DFT results

Y2WMoSi2C in Cm, +2% uniaxial strain along [001], other dimensions held; DFT-HSE06; calculated electronic band gap 0.0 eV
Kr in Im-3m, at 3 GPa; r2SCAN+rVV10; V/N 34 Å³/atom
NaAlSiS4 in I-4; SevenNet-l3i5 (machine-learned potential); heat of formation -1.0 eV per atom
FeCoAl2 in P4/mmm, P4/mmm order with 67% unlike pairs; PBEsol+DMFT; largest persistent d-electron local moment in the paramagnet 0.460 μ_B; maximum instantaneous local moment of a d shell 1.661 μ_B; quasiparticle mass renormalization 1.565
YCu2BiO2Se2 in Cmm2, Cmm2 order; DFT-HSE06; V/N 17 Å³/atom
MgMnF6 in Fm-3m, spins up-up-down-down; optPBE-vdW; calculated electronic band gap 2.4 eV
NbGa12 in Im-3; PET-OMat-S (machine-learned potential); compression modulus 63 GPa
AgHg2InSe4 in C2; DFT (LDA) (remark: doubtful: it includes the strain energy of another functional's geometry); ΔE relative to the I-42m configuration 1.993 meV atom⁻¹